Calculated properties

We ran PBEsol on Ru segregated to the coincidence interface between Rh(111) and N-terminated wurtzite AlN(0001̄) (one solute atom per 0.75 nm², matched at 4:3 surface cells, rotated by 30°, AlN strained by -0.1% and -0.1%) (remark: not checked against measurements; an idealized interface, with no sites tried inside the AlN) and found that its segregation energy from a substitutional site in bulk Rh (negative if bound) (most stable site) is -0.09 eV.

We ran r2SCAN on a suspended (111)-oriented film, 0.62 nm in thickness, of NiSi₂ (Fm3̄m, #225) (6 atomic layers, both faces Si-terminated and cut 0.78 Å above the next Ni layer, 300 K, current along [1-21]) (remark: not checked against measurements; magnetic here, unlike the bulk, perhaps spuriously; another spin state competes) and found that its ballistic conductance per width is 4.47 G₀/nm, its ballistic conductance per cross-sectional area is 0.557 ×10¹⁵ S/m², its ratio to the bulk's ballistic conductance per area is 0.975 and its share of the ballistic conductance in the majority spin channel is 65 %.

We ran HSE06 on r2SCAN geometries on an In atom (bonded to 6 O; 3.72 Å from the defect) at interstitial H (charge -1; as H on metal; nearest metals In at 1.7 Å, Zn at 2.2 Å, Ga at 3.0 Å, In at 3.1 Å and In at 3.5 Å) in amorphous In-Ga-Zn-O (In:Ga:Zn = 10:1:1) (remark: such values missed their lab check, which had only other elements; a learned potential made the glass; usually not the lowest form at this charge; includes a lasting rearrangement of the glass) and found that its quadrupole coupling C_Q of ¹¹⁵In is 309 MHz.

We ran HSE06 on a pair made of Zr-site Si and Zr-site La (SiZr–LaZr) in monoclinic ZrO₂ (charge 0, spin 1/2, about C1 symmetry, nucleus: O with 1 Si at 1.69 Å, 1 Zr at 2.20 Å and 1 La at 2.55 Å, 2.13 Å from the atom with the most spin) (remark: a lower, rearranged state exists) and found that its net p spin on the atom (in its PAW sphere) is 0.216 electrons.

We ran r2SCAN+rVV10 on w-GaN:Sb with Sb at 16.7% of cation sites (stress-free, one quasi-random Ga40Sb8N48 cell, lowest unconstrained path found for polarization reversal in 48 formula units) (remark: the saddle is unconfirmed) and found that its volume per cation site (at the transition state) is 24.71 Å³, its c/a ratio (at the transition state) is 1.638 and its theoretical band gap (at the transition state) is 0.39 eV.

When the reaction Ni(CH2CHCH2)(Cp)* → Ni(CH2CHCH2)* + (Cp)* on Ni-terminated δ-Ni2Si(100) (axes b < a < c) precovered with 4.8 I per nm² (1.05 nm² cell) is calculated with harmonic transition-state theory on r2SCAN+rVV10//rev-vdW-DF2 (remark: the same calculation in rev-vdW-DF2 missed its lab check on clean surfaces' barriers; the layer rearranges into a higher form than its reference, and a lower one may exist; may be too fast, as any rise to the separated fragments isn't counted), the log10 of the forward rate constant in s⁻¹ (200 °C) is 1.3, the log10 of the forward rate constant in s⁻¹ (300 °C) is 3.1, the log10 of the forward rate constant in s⁻¹ (400 °C) is 4.3 and the log10 of the reaction probability per collision from the gas (300 °C, if the layer doesn't block it) is -6.4.

We ran rev-vdW-DF2 on Mo on 1L 1T-PtSe₂ (one adsorbed atom) (remark: the same calculation in r2SCAN+rVV10 missed its lab check on barriers; the adatom is metastable, as it's lower once it enters or rearranges the surface; it may sink or react before it hops; assumes that the spin changes freely along the path) and found that its hopping diffusion barrier in the easiest direction is 0.966 eV.

When the reaction O-Ta(NMe2)4* + H2O → O-Ta(NMe2)3(OH)* + HNMe2 (co-reactant's ligand exchange; following O-H* + Ta(NMe2)5 → O-Ta(NMe2)4* + HNMe2; the grafted Ta is bonded to one O and one OH of the surface) on monoclinic HfO₂(1̄11) with hydroxyl coverages of 2.3 OH/nm² (terminal) and 2.3 OH/nm² (bridging) (1.31 nm² cell) is calculated with r2SCAN+rVV10 (remark: not checked against measurements), the adsorption energy before reaction (negative if bound) is -1.09 eV, the reaction energy (from the separated reactants to the separated products) is -1.21 eV, the reaction energy (from the separated reactants to the separated products, at the best site found) is -1.54 eV and the reaction energy (from the separated reactants to the adsorbed products, before desorption) is -0.43 eV.

We ran HSE06 on V_O + H near the interface of a-Al₂O₃ on a-SiO₂ (1.2 Å into the amorphous Al2O3 from interface 2) (remark: one site in one model; shallow levels aren't counted; the passivant doesn't stay bonded at the defect; includes a wider rearrangement of the stack) and found that its stable charge with the Fermi level at the VBM of amorphous Al2O3 is 3 e and its stable charge with the Fermi level at the CBM of amorphous Al2O3 is -1 e.

When an O atom (neighbours Zn at 1.90 Å (which has 4 O), Zn at 2.01 Å (4 O), Zn at 2.02 Å (4 O), In at 2.08 Å (5 O); 2.39 Å from the defect) at an O vacancy (charge +2; the missing O was bonded to 2 In and 2 Zn; nearest metals Zn at 2.1 Å, Zn at 2.5 Å, In at 2.5 Å, Zn at 2.9 Å and In at 2.9 Å) in amorphous In-Zn oxide (In:Zn = 1:3) is calculated with r2SCAN (remark: such values missed their lab check; a learned potential made the glass; includes a lasting rearrangement of the glass), the quadrupole coupling C_Q of ¹⁷O is -2.14 MHz and the field-gradient asymmetry η is 0.22.

When breakdown of Co(PF₃)₃ already adsorbed on Co/Si-terminated CoSi₂(110) into Co(PF₃)₂* and PF₃* is calculated with harmonic transition-state theory on RPBE//rev-vdW-DF2, the log10 of the forward rate constant in s⁻¹ (200 °C) is 3.4, the log10 of the forward rate constant in s⁻¹ (300 °C) is 5.0, the log10 of the forward rate constant in s⁻¹ (400 °C) is 6.2 and the log10 of the backward rate constant in s⁻¹ (300 °C, per site at unit coverages) is 0.7.

When an O atom (bonded to 1 W at 2.10 Å and 2 Hf at 2.13 to 2.17 Å; 2.5 Å from the defect's centre; 2.2 Å into the monoclinic HfO2(010) from the electrode's outer plane) at an O vacancy (3.9 Å into the monoclinic HfO2(010) from the electrode's outer plane) in a stack of W(110)/monoclinic HfO₂(010)/W(110) with an excess of 5.6 O atoms nm⁻² is calculated with r2SCAN (remark: one small model of the interface; includes a wider rearrangement of the stack), the Bader charge of O (ground state) is -1.31 e and the gain of electrons on the atom with a core hole (in the bands within about 1 eV of the Fermi level) is -0.02.

We ran rev-vdW-DF2 on an adlayer of Me-amd on Al/Cu-terminated η2-CuAl(001) (axes b < c < a) (1.48 nm² cell, Me-amd: N,N'-dimethylacetamidinate) (remark: not checked against measurements) and found that its mean formation energy per adsorbate (0.7 per nm², against CH4(g), NH3(g) and H2(g)) is 2.13 eV, its mean formation energy per adsorbate (1.4 per nm², against CH4(g), NH3(g) and H2(g)) is 2.17 eV, its mean formation energy per adsorbate (2.0 per nm², against CH4(g), NH3(g) and H2(g)) is 2.23 eV, its mean formation energy per adsorbate (2.7 per nm², against CH4(g), NH3(g) and H2(g)) is 2.27 eV and its mean formation energy per adsorbate (3.4 per nm², against CH4(g), NH3(g) and H2(g)) is 2.58 eV.

When the aqueous oxidation of the Si-P bond of SiH2(OH)-PH2 (a cluster model of phosphorus-doped silicon) by H2SO5 (3 further explicit waters, etchant at 1 mol/L, its parts already together, multistep oxidation) is calculated with ωB97M-V/SMD//B3LYP-D4 (remark: this method missed its lab check; the change with temperature is unreliable; B3LYP-D4 and ωB97M-V disagree, so the saddle may be misplaced), the Gibbs energy barrier at 80 °C (largest rise from the reactants or any minimum reached first) is 98.4 kJ/mol, the log10 of the Eyring rate per bond in s⁻¹ (80 °C, 1 mol/L of preassociated etchant) is -1.7, the Gibbs energy barrier at 130 °C (largest rise from the reactants or any minimum reached first) is 107.2 kJ/mol and the log10 of the Eyring rate per bond in s⁻¹ (130 °C, 1 mol/L of preassociated etchant) is -1.0.

When a Ge vacancy near the SiO₂/Si₀.₇₅Ge₀.₂₅(110) interface (Si₀.₇₅Ge₀.₂₅ strained to Si) (6.8 Å into the Si0.75Ge0.25 from interface 1, at a site bonded to 1 Ge + 3 Si) is calculated with TASK (remark: one site in one model; one charge is only metastable; a nearby site is lower; a lower state of another sort isn't counted; not converged with the cell's size; the same calculation in HSE06 missed its lab check), the transition level above valence band of Si0.75Ge0.25 (+1/0) is -0.47 eV.

We ran r2SCAN on an O atom (bonded to 1 Ga and 3 Zn; 2.99 Å from the defect) at interstitial H (charge -1; as a hydroxyl; nearest metals Zn at 2.3 Å, Zn at 2.5 Å, Ga at 2.6 Å, Ga at 2.6 Å and Zn at 2.7 Å) in amorphous In-Ga-Zn oxide (In:Ga:Zn = 1:3:6) (remark: such values missed their lab check; a learned potential made the glass; it may ionize in a larger cell; metals trap two of the electrons, and in HSE06 such forms are almost never as stable as charge +1) and found that its quadrupole coupling C_Q of ¹⁷O is 2.62 MHz and its field-gradient asymmetry η is 0.80.

We ran r2SCAN+rVV10 on the band of the umbrella of CH3 bonded to N (6 modes per cell) at the reacting site after the step N-H* + Hf(NMe2)4 → N-Hf(NMe2)3* + HNMe2 on β-Si₃N₄(101̄0) with NH₂ and NH coverages of 4.5 and 4.5 nm⁻² (1.3 nm² cell) (remark: not checked against measurements; the product may have lower forms) and found that its infrared intensity (per cell, field normal to the surface) is 2.7 km/mol.

When monoclinic HfO₂, space group P21/c, with Sc on 6.25% and Mo on 3.12% of cation sites (stress-free, one quasi-random Hf29Sc2MoO64 cell) is calculated with r2SCAN (remark: not checked against measurements), the mean optical permittivity is 4.68.

When an In atom (bonded to 5 O and 1 H; to 5 O without the defect; 2.18 Å from the defect) at an O vacancy with one H 2.8 Å away (charge -1; as H on metal; the missing O was bonded to 3 In; the metals nearest to the vacant site are In at 1.5 Å, In at 1.9 Å, In at 2.3 Å, In at 2.8 Å and In at 3.4 Å) in a-In-Zn-O (cation ratio In:Zn = 5:1) is calculated with LAK on r2SCAN geometries (remark: such values missed their lab check, which had only other elements; a learned potential made the glass; metals trap two of the electrons, and in HSE06 such forms are almost never as stable as charge +1), the quadrupole coupling C_Q of ¹¹⁵In is 191 MHz.

We ran r2SCAN+rVV10 on HCl-covered Cu₂O(111) (2.4 HCl/nm², initially bare) (1.24 nm² cell) (remark: a rebuilt layer, which a real surface needn't reach) and found that its shift of the vacuum level from the unmodified surface (against the potential deep in the slab) is -0.25 eV.

We ran r2SCAN on an O vacancy with added 2 H near the interface of SiO2 on relaxed Si0.25Ge0.75(001) (0.0 Å into the amorphous SiO2 from interface 1) (remark: one site in one model; this method missed its lab check) and found that its Si-H bond length (charge state 0) is 1.479 Å, its harmonic Si-H stretch wavenumber (charge state 0) is 2219 cm-1, its anharmonic Si-H stretch wavenumber (charge state 0) is 2149 cm-1, its harmonic Si-D stretch wavenumber (charge state 0) is 1597 cm-1 and its anharmonic Si-D stretch wavenumber (charge state 0) is 1560 cm-1.

We ran harmonic transition-state theory on optB88-vdW//rev-vdW-DF2 on SiH₄* → SiH₃* + H* on Mo(110) precovered with 2.7 N(CH₃)₂/nm² (1.12 nm² cell) (remark: the same calculation in rev-vdW-DF2 missed its lab check on clean surfaces' barriers; an adsorbed state may be short-lived; it may split as it lands) and found that its log10 of the forward rate constant in s⁻¹ (200 °C) is 12.8, its log10 of the forward rate constant in s⁻¹ (300 °C) is 12.8 and its log10 of the forward rate constant in s⁻¹ (400 °C) is 12.8.

We ran PBEsol ΔSCF on r2SCAN+rVV10 geometries on a C atom (bonded to 3 H and C, and to Ru of the surface) of intact adsorbed Ru(acac)3 on bare Ru(0001) surface (coverage 0.63 per nm²) (remark: not checked against measurements; partly dissociated, with a bond stretched by over 18%) and found that its core-level C 1s binding-energy shift (relative to C bonded to 4 H in gaseous CH4, after adding the adsorbate-free surface's work function) is -0.77 eV.

When the reaction Hf-O + NH3 → Hf-NH2 + H-O of one molecule with one Hf-O bond in amorphous La2Hf2O7 (at one 1.99 Å bond picked for a low product, with the attacked Hf bonded to 5 O, and the leaving O to 2 Hf and 2 La at angles of 95°, 124° and 127° to the bond) is calculated with PBE0-D3(BJ) on r2SCAN+rVV10 geometries (remark: a learned potential made the glass), the theoretical gap of the cell at Γ (before the molecule comes) is 5.87 eV.